DFT results

Crystal & Space group & System & Theory & Cell volume per atom [A^3/atom] \\
\hline
Ge$_{3}$C & P3m1 & - & GFN1-xTB (tight binding) & 19.4 \\
MnFeCo3Ni3 & P-4m2 & at 12 GPa & MEAM (force field) & 10.7 \\